First-principles data

compound  system  theory  remark  bond distance R(Rh–H) [angstrom]  minimum bond distance r_min(Rh–Rh) [angstrom]  longest Rh–Rh bond length [angstrom]
bare Rh(111)  surface Rh atom (bonded to H and 9 Rh; level with the adsorbate-free surface's top heavy atom) beside reacted Ta(NMe2)5 (split into C8H24N4Ta (on Rh) and C2H6N (on Rh)), coverage 1.01 per nm²  r2SCAN+rVV10  other products may be lower  1.99  2.62  2.69